DFT results

ordered Hf0.5Zr0.5O2 (space group #7), (W_Hf + Al_Hf) complex, polar orthorhombic phase, Hf and Zr in alternate (001) planes, charge -2, spin 3/2, about C1 symmetry, nucleus: O with 1 Zr at 2.11 Å, 1 W at 2.13 Å and 1 Hf at 2.14 Å, 2.13 Å from the atom with the most spin by DD-PBE0 on HSE06 geometries -> a_iso(¹⁷O) 1.72 MHz, uniaxial hyperfine constant b of the oxygen-17 nucleus (A∥ = a + 2b) 1.62 MHz, net spin within the atom's Voronoi cell 0.096 electrons
low quartz (silicon dioxide), (Li_i + Ge_Si) complex, charge 0, spin 1/2, about C1 symmetry, nucleus: O with 1 Si at 1.60 Å and 1 Ge at 1.78 Å, 1.78 Å from the atom with the most spin by HSE06 (remark: this charge is never the stable one) -> a_iso(¹⁷O) -69.7 MHz, uniaxial hyperfine constant b of the oxygen-17 nucleus (A∥ = a + 2b) -11.4 MHz, ¹⁷O quadrupolar coupling constant CQ -5.75 MHz, EFG asymmetry parameter η 0.44, net spin within the atom's Voronoi cell 0.068 electrons, atomic s spin population ρs (PAW sphere) 0.008 electrons
α-Al2O3 (space group R-3c), F on O's site next to N on O's site, charge -1, spin 1/2, about C1 symmetry, nucleus: O with 4 Al at 1.86 to 1.90 Å, 1.87 Å from the atom with the most spin by HSE06 (remark: this charge is never the stable one) -> a_iso(¹⁷O) -108 MHz, uniaxial hyperfine constant b of the oxygen-17 nucleus (A∥ = a + 2b) -6.68 MHz, net spin within the atom's Voronoi cell 0.061 electrons, atomic s spin population ρs (PAW sphere) 0.011 electrons, p contribution to the site's PAW-sphere spin magnetisation 0.029 electrons
polar orthorhombic hafnium dioxide (space group #29), (Sc_Hf + F_O) complex, charge +1, spin 1/2, on the O site with 3 Hf at a mean 2.10 Å, about C1 symmetry, nucleus: O with 3 Hf at 2.06 to 2.14 Å, 2.67 Å from the atom with the most spin by r2SCAN on HSE06 geometries (remark: a lower, rearranged state exists; the electron may be partly the host's own; in a test radical the isotropic part was over 25% off the all-electron value) -> a_iso(¹⁷O) -8.50 MHz, uniaxial hyperfine constant b of the oxygen-17 nucleus (A∥ = a + 2b) -9.86 MHz
beta-gallia, (Li_Ga + Hf_Ga) complex, charge +1, spin 1, on the Ga site with 4 O at a mean 1.84 Å and the Ga site with 6 O at a mean 2.00 Å, about C1 symmetry, nucleus: O with 1 Li at 1.94 Å and 2 Ga at 2.01 to 2.02 Å, with the most spin by PBEsol on HSE06 geometries -> a_iso(¹⁷O) -12.1 MHz, uniaxial hyperfine constant b of the oxygen-17 nucleus (A∥ = a + 2b) -48.0 MHz, ¹⁷O quadrupolar coupling constant CQ -9.05 MHz, net spin within the atom's Voronoi cell 0.689 electrons
rutile GeO2 (space group P42/mnm), vanadium (V, which isn't a vacancy) on Ge's site, charge -1, spin 1, about D2h symmetry, nucleus: O with 2 Ge at 1.84 to 1.85 Å and 1 V at 1.97 Å, 1.97 Å from the atom with the most spin, mean of 4 alike by r2SCAN on HSE06 geometries (remark: in a test radical the isotropic part was over 25% off the all-electron value) -> a_iso(¹⁷O) 1.33 MHz, uniaxial hyperfine constant b of the oxygen-17 nucleus (A∥ = a + 2b) -0.89 MHz
bixbyite yttrium(III) oxide, (Zr_Y + Zr_Y) complex, charge -1, spin 1/2, on the Y site with 6 O at a mean 2.28 Å and the Y site with 6 O at a mean 2.28 Å, about C1 symmetry, nucleus: O with 4 Y at 2.23 to 2.31 Å, 4.07 Å from the atom with the most spin by HSE06 -> a_iso(¹⁷O) -8.33 MHz, uniaxial hyperfine constant b of the oxygen-17 nucleus (A∥ = a + 2b) -2.03 MHz, ¹⁷O quadrupolar coupling constant CQ -0.82 MHz, EFG asymmetry parameter η 0.56, net spin within the atom's Voronoi cell 0.037 electrons, atomic s spin population ρs (PAW sphere) 0.001 electrons
magnesia (space group #225), (B_Mg + Al_Mg) complex, charge +1, spin 1/2, about Cs symmetry, nucleus: O with 1 Al at 1.91 Å and 4 Mg at 1.99 to 2.17 Å, 2.76 Å from the atom with the most spin, mean of 2 alike by PBEsol on HSE06 geometries -> a_iso(¹⁷O) -48.0 MHz, uniaxial hyperfine constant b of the oxygen-17 nucleus (A∥ = a + 2b) -3.86 MHz, net spin within the atom's Voronoi cell 0.039 electrons
monoclinic zirconium oxide (space group #14), (H_i + Sc_Zr) complex, charge -1, spin 1/2, about C1 symmetry, nucleus: O with 1 H at 0.98 Å, 1 Sc at 2.14 Å and 2 Zr at 2.22 to 2.24 Å, 2.22 Å from the atom with the most spin by DD-PBE0 on HSE06 geometries (remark: this charge is never the stable one) -> a_iso(¹⁷O) -2.57 MHz, uniaxial hyperfine constant b of the oxygen-17 nucleus (A∥ = a + 2b) -3.66 MHz, ¹⁷O quadrupolar coupling constant CQ -6.18 MHz, net spin within the atom's Voronoi cell 0.027 electrons
hafnium orthosilicate (space group #141), (N_O + Al_Si) complex, charge +3, spin 1/2, about C1 symmetry, nucleus: O with 1 Si at 1.63 Å and 2 Hf at 2.14 to 2.22 Å, 3.14 Å from the atom with the most spin by r2SCAN on HSE06 geometries (remark: in a test radical the isotropic part was over 25% off the all-electron value) -> a_iso(¹⁷O) -1.84 MHz, uniaxial hyperfine constant b of the oxygen-17 nucleus (A∥ = a + 2b) -1.17 MHz
rutile titania (space group #136), Ir_Ti, charge 0, spin 1/2, about C2h symmetry, nucleus: O with 3 Ti at 1.94 to 1.98 Å, 4.57 Å from the atom with the most spin, mean of 4 alike by PBEsol on HSE06 geometries -> a_iso(¹⁷O) -0.18 MHz, uniaxial hyperfine constant b of the oxygen-17 nucleus (A∥ = a + 2b) -0.81 MHz, ¹⁷O quadrupolar coupling constant CQ 0.96 MHz, net spin within the atom's Voronoi cell 0.005 electrons
bixbyite indium sesquioxide, Ir_In, charge +1, spin 1/2, on the In site with 6 O at a mean 2.18 Å, about Ci symmetry, nucleus: O with 4 In at 2.11 to 2.24 Å, 4.07 Å from the atom with the most spin, mean of 2 alike by DD-PBE0 on HSE06 geometries -> a_iso(¹⁷O) -4.56 MHz, uniaxial hyperfine constant b of the oxygen-17 nucleus (A∥ = a + 2b) -1.89 MHz, ¹⁷O quadrupolar coupling constant CQ -1.61 MHz, net spin within the atom's Voronoi cell 0.010 electrons